{"formula": "intermetallic Nb14PtSn", "sg": "No. 65", "case": "neutral tin-on-niobium antisite defect (Sn_Nb) (site 5 of 6), periodic cell with 32 atoms", "xc": "LDA", "N(E) within ~0.4 eV of EF [states/eV per atom]": 0.937}
{"formula": "NbCo2Cu", "sg": "Fm-3m", "case": "Ni substituting for Cu, 1 in 8", "xc": "PBEsol", "N(E) within ~0.4 eV of EF [states/eV per atom]": 0.719}
{"formula": "Hf2TiNi4Ge4", "sg": "Immm", "case": "neutral Hf vacancy, 33-atom cell", "xc": "HSE06", "N(E) within ~0.4 eV of EF [states/eV per atom]": 0.364}
{"formula": "intermetallic RuCu3Al8", "sg": "No. 221", "case": "substitutional zinc impurity at the copper site (Zn_Cu), 1 out of 6", "xc": "PBEsol", "N(E) within ~0.4 eV of EF [states/eV per atom]": 0.404}